r²SCAN run on CoH6LiNa2 [P-3m1] finished: volume = 10.4 Å3/atom
GGA-PBEsol run on Au3In2Sn [P21/m], (0 1 0) facet, 3.8 Å thick film finished: electron work function = 4.20 eV
MACE-MPA-0 (machine-learned potential) run on Ni5Ru3 [Amm2] finished: volume = 12.1 Å3/atom
LDA run on MgO2Sn [Aem2], neutral interstitial F (F_{i}), supercell of 32 atoms finished: computed widest band gap in the vicinity of the Fermi level = 1.334 eV, computed HOMO-LUMO gap = 0.000 eV